Simulation summary

[r2SCAN+rVV10] H-passivated Si(111) (one H per top Si atom) in which 5.2 H/nm² have been swapped for I, 1.15 nm² cell (remark: this method missed its lab check on level shifts): energy of the slab's highest occupied electronic state, with the vacuum level at zero = -5.11 eV, lowest unoccupied state of the slab, referenced to the vacuum level = -4.05 eV
[transition-state theory on r2SCAN+rVV10] bare Ru(0001), reaction Ti(NMe2)4 → C8H23N4Ti* + H* (by C-H scission; Ti(NMe2)4 = tetrakis(dimethylamido)titanium) at a full inhibitor layer of (dimethylamino)trimethylsilane (bound by SiMe3(NMe2) → SiC5H14N* + ½ H2; 1.9 per nm²), less one molecule per cell,, 1.57 nm² cell, gas at 10 Pa (remark: not checked against measurements; an unconfirmed saddle; the inhibitors move aside, over an unknown barrier; with estimated vibrations): log10 of the rate constant of the reverse reaction in s⁻¹ at 250 °C = 3.1, log10 of the reaction probability per surface collision at 250 °C = 0.0
[rev-vdW-DF2] HBr adsorbed on bare RuAl(110), coverage 1.00 per nm², intact (remark: the same calculation in r2SCAN+rVV10 missed its lab check; at best metastable, as a reacted form is lower in r2SCAN+rVV10): E_ad (negative values indicate attraction to the surface) = -0.54 eV
[rev-vdW-DF2] reaction Ti(N(CH3)2)2Cl2(g) + 6 SiH3Cl(g) → TiSi2(s) + 2 CH3NCH2(g) + 4 SiCl2(g) + 10 H2(g) (remark: this method missed its lab check, putting depositions too far uphill): reaction energy (electronic) = 7.83 eV, reaction free energy at 200 °C with each gas at 1 bar = 1.69 eV, reaction free energy at 300 °C with each gas at 1 bar = 0.59 eV, reaction free energy at 400 °C with each gas at 1 bar = -0.53 eV
[r2SCAN+rVV10] (101) surface of α-cristobalite SiO2 with 4.9 Si–H bonds per nm², reaction SiMe3(NMe2) → SiMe3* + NMe2* (opening one of the surface's Si-O bonds; SiMe3(NMe2) = (dimethylamino)trimethylsilane), 1.63 nm² cell: d_TS(Si–O) of the bond formed in the reaction = 1.85 angstrom, d_TS(N–Si) of the bond formed in the reaction = 1.80 angstrom, d_TS(Si–N) of the bond cleaved in the reaction = 2.13 angstrom, d_TS(O–Si) of the bond cleaved in the reaction = 2.20 angstrom, lower bound on ν_imag of the transition state = 121 cm^-1
[RPBE//r2SCAN+rVV10] α-AlF3(01-12) at its fivefold site, reaction Al(SCH3)2* + F* → Al vacancy + AlF(SCH3)2(g) at a top Al atom (originally bonded to 5 F), 1.92 nm² cell (remark: not checked against measurements; a state may be metastable): desorption energy of the volatile etch product = 2.03 eV
[CCSD(T) with measured sublimation enthalpies and rev-vdW-DF2's formation energy of the solid] IrCl(CO)3(g) + 2 Al(CH3)3(g) → IrAl(s) + Al(CH3)2Cl(g) + 3 CO(g) + 4 CH3(g): reaction enthalpy ΔH at T = 298 K = 4.98 eV
[PBE0-D3(BJ)//ωB97X-D3(BJ)] gas-phase ion-pair formation e⁻ + GaMeI → GaMe⁺ + I⁻ + e⁻ (remark: not checked against measurements): thermochemical threshold E_th(0 K) = 6.62 eV
[HSE06 on r2SCAN+rVV10 geometries] HfO2 (Pca2₁) doped with Si at 6.25% of the cation sublattice, (001) film at -1% biaxial strain, one quasi-random Hf30Si2O64 cell, lowest unconstrained path found for polarization reversal in 32 formula units: calculated energy band gap (at the transition state) = 6.17 eV
[DFT-r2SCAN] sphalerite-structure ZnO:Sr (16.7 at.% of cations), stress-free, one quasi-random Zn40Sr8O48 cell (remark: not checked against measurements): ΔE vs. wurtzite (B4) = 31.0 meV per formula unit
[ωB97M-V/SMD//B3LYP-D4] the aqueous cleavage of the Si-Si bond of SiH2(OH)-Si(SiH3)2GeH3 (a cluster model of SiGe) by F⁻, 3 further explicit waters, etchant at 1 mol/L, associative path (remark: this method missed its lab check): Gibbs free energy of association of the separated reactants into the reactant complex at 25 °C = 19.0 kJ/mol, free energy of the Si–F bond-forming transition state TS1 relative to the isolated reactants at 25 °C = 33.5 kJ/mol, ΔG of the first intermediate (adduct) vs. separated reactants at 25 °C = 28.7 kJ/mol, G(INT2) − G(separated reactants) at 25 °C (bond broken, new group on the center) = 10.3 kJ/mol, Gibbs free energy of TS3 (H transfer) relative to the separated reactants at 25 °C = 25.9 kJ/mol, Gibbs free energy change from the separated reactants to the product complex at 25 °C = -50.7 kJ/mol
[DFT-r2SCAN] Si at the Σ5 (210)[001] symmetric tilt grain boundary in fcc Rh, substituting for Rh, 1.24 solute atoms per nm²: shortest Si–Rh interatomic distance = 2.29 angstrom, Q_Bader of solute Si = 1.02 e, segregation-induced normal expansion of the grain boundary, relative to the undecorated boundary = -0.05 angstrom